Computed values

orthorhombic Cs2Li4PSb (Pmm2) / PET-MAD-S 1.6 (machine-learned potential) / formation energy: -0.67 eV per atom
cubic Ca2Sn (Fm-3m) / r2SCAN / atomic volume: 35.9 Å3/atom
monoclinic CaO2 (C2/c), -3% isotropic strain within the (001) plane / r2SCAN / largest Ca–ligand distance in the first coordination shell: 2.400 Å / εzz (z normal to the (001) plane): 2.206 %
ZnSe, [110], [001] shear strain component = +3.6% / WC / calculated minimum direct band gap: 1.026 eV; vs measured: unstrained ZnSe (sphalerite, F-43m): band gap 2.58 eV (at Γ)
Cu3Se2 (R32), on the lattice of Pd3Se2 / HSE03 / electronic density of states near the Fermi level (within about 0.2 eV): 0.854 states/eV per atom
rhombohedral KIrS2 (R3m), +3% [0001] uniaxial strain / PBEsol / calculated minimum direct band gap: 1.237 eV
cubic MgNbCu4 (F-43m) / r2SCAN / electronic density of states near the Fermi level (within about 0.2 eV): 0.731 states/eV per atom
cubic Cs2Se (Fm-3m) / revM11 / calculated E_gap: 5.69 eV